{"formula": "wurtzite GaN", "sg": "P63mc", "case": "As on Ga's site, charge +2, no free-carrier scattering, 1e20 defects/cm³, averaged over directions", "xc": "PBEsol (partly with r2SCAN force constants) + T-matrix and Boltzmann transport", "remark": "the same calculation in r2SCAN missed its lab check on dopants that give free carriers", "κL (300 K, defect mass perturbation only) [W/(m·K)]": 222}
{"formula": "zinc-blende aluminum monophosphide", "sg": "F4̄3m", "case": "Be_Al defect, defects of charge -1, ignoring scattering from mobile carriers", "xc": "HSE06 (partly with r2SCAN force constants) + T-matrix and Boltzmann transport", "remark": "the same calculation in r2SCAN missed its lab check on dopants that give free carriers; the defect's scattering is probably a little low", "κL at 300 K with 1 × 10¹⁷ defects/cm³ [W/(m·K)]": 105, "kL (300 K, defect conc. 1e18 cm⁻³) [W/(m·K)]": 105, "phonon contribution to the thermal conductivity at 300 K with 1 × 10¹⁹ defects per cm³ [W/(m·K)]": 102, "lattice thermal conductivity at 300 K for a defect concentration of 1 × 10²⁰ cm⁻³ [W/(m·K)]": 82.1, "phonon thermal conductivity at 300 K and a defect density of 1 × 10²¹ cm⁻³ [W/(m·K)]": 44.6}
{"formula": "β-trisilicon tetranitride", "case": "H_N defect, isotropic average, defects of charge +2 at the N(2c) site on the C3 axis, excluding scattering by free carriers", "xc": "PBEsol (partly with r2SCAN force constants) + T-matrix and Boltzmann transport", "remark": "the same calculation in r2SCAN missed its lab check on dopants that give free carriers; the defect's scattering is probably a little low; this method makes the pure crystal's conductivity far too high; rough, as a distortion around the defect is nearly unstable", "κL at 300 K with 1 × 10¹⁷ defects/cm³ [W/(m·K)]": 163, "kL (300 K, defect conc. 1e18 cm⁻³) [W/(m·K)]": 160, "phonon contribution to the thermal conductivity at 300 K with 1 × 10¹⁹ defects per cm³ [W/(m·K)]": 140, "lattice thermal conductivity at 300 K for a defect concentration of 1 × 10²⁰ cm⁻³ [W/(m·K)]": 79.7, "phonon thermal conductivity at 300 K and a defect density of 1 × 10²¹ cm⁻³ [W/(m·K)]": 30.5}
{"formula": "ZnInGaO₄", "sg": "R3m", "case": "substitutional Er impurity at the In site, ordered cell, neutral defect density 1e20 cm⁻³", "xc": "r2SCAN + T-matrix and Boltzmann transport", "remark": "this method missed its lab check; the real, disordered material conducts heat much less well", "phonon thermal conductivity normal to the c-axis at 300 K [W/(m·K)]": 24.3, "κL ∥ c at 300 K [W/(m·K)]": 17.9}
{"formula": "bixbyite diindium trioxide", "case": "In vacancy, C2 site of the In sublattice, net charge -3, 1x10^20 defects per cm^3, ignoring scattering by free electrons and holes", "xc": "HSE06 (partly with r2SCAN force constants) + T-matrix and Boltzmann transport", "remark": "the same calculation in r2SCAN missed its lab check on dopants that give free carriers; the defect's scattering is probably a little low; the change in the bonds probably reaches beyond the atoms calculated; a lower structure may have been missed; this charge state may not be the stable one", "LTC at 300 K with a 20 nm boundary MFP [W/(m·K)]": 3.21, "LTC at 300 K with a 100 nm boundary MFP [W/(m·K)]": 4.93, "LTC at 300 K with a 1000 nm boundary MFP [W/(m·K)]": 7.87}
{"formula": "wurtzite AlN", "sg": "P63mc", "case": "Pt on Al's site, neutral, 3 unpaired electrons, 1e20 defects/cm³, averaged over directions", "xc": "PBEsol (partly with r2SCAN force constants) + T-matrix and Boltzmann transport", "remark": "the same calculation in r2SCAN missed its lab check; leaves out scattering by the defect's spin or reorientation", "κL (300 K, defect mass perturbation only) [W/(m·K)]": 111, "lattice thermal conductivity at 300 K with defect scattering from force-constant changes only [W/(m·K)]": 161}
{"formula": "boron nitride", "sg": "F4̄3m", "case": "Ta_B defect, +2 charge state, 1 × 10²⁰ defects per cm³, excluding phonon scattering by free carriers", "xc": "PBEsol (partly with r2SCAN force constants) + T-matrix and Boltzmann transport", "remark": "the same calculation in r2SCAN missed its lab check on dopants that give free carriers; the defect's scattering is probably a little low; from a small supercell, whose images affect the defect strongly", "lattice thermal conductivity at 300 K with defect scattering from force-constant changes only [W/(m·K)]": 320}
{"formula": "4H-carborundum", "case": "Fe_Si defect, 4H polytype, hexagonal Si site, neutral charge state, defect concentration 1 × 10²⁰ cm⁻³, orientationally averaged", "xc": "r2SCAN + T-matrix and Boltzmann transport", "remark": "this method missed its lab check", "κL (300 K, defect mass perturbation only) [W/(m·K)]": 283, "lattice thermal conductivity at 300 K with defect scattering from force-constant changes only [W/(m·K)]": 358}